[GGA-PBEsol] ZrLa2BaO6 [#146]: Debye temperature from elastic wave velocities = 329.1 K
[GGA-PBEsol] Tl3IBr2 [Immm]: Debye temperature from elastic wave velocities = 102.7 K
[GGA-PBEsol] ZnNi4La [#65]: Debye temperature from elastic wave velocities = 360.7 K
[GGA-PBEsol] In3LiAs2Te2 [#115]: Debye temperature from elastic wave velocities = 184.7 K
[MACE-MPA-0 (machine-learned potential)] Sn3CdZnO8 [#8]: Debye temperature from elastic wave velocities = 310.6 K
[MACE-MPA-0 (machine-learned potential)] ordered In0.75Ga0.25P0.25Sb0.75 [#38]: Debye temperature from elastic wave velocities = 200.0 K
[GGA-PBEsol] Al2CuZnPt4 [#65]: Debye temperature from elastic wave velocities = 341.6 K
[r2SCAN meta-GGA] WCaSe4 [#88]: Debye temperature from elastic wave velocities = 141.3 K
[SevenNet-0 (machine-learned potential)] ordered Cs0.5K0.5TaO3 [#225]: Debye temperature from elastic wave velocities = 539.9 K
[GGA-PBEsol] RuMoVTi [#216]: Debye temperature from elastic wave velocities = 464.9 K
[GGA-PBEsol] ordered Ta0.5Nb0.5N [#26]: Debye temperature from elastic wave velocities = 374.4 K
[GGA-PBEsol] Cs3FrI4 [#65]: Debye temperature from elastic wave velocities = 88.99 K